{"compound": "amorphous InGaZnO4 (cooled at 270 K/ps)", "system": "O atom (bonded to 1 In, 1 Ga and 1 Zn at 1.78 to 2.16 Å), defect-free, quenched sample 2", "method": "DFT (r2SCAN)", "remark": "such values missed their lab check; a learned potential made the glass", "¹⁷O quadrupole coupling constant (C_Q) [MHz]": 4.54, "electric-field-gradient (EFG) asymmetry η": 0.39}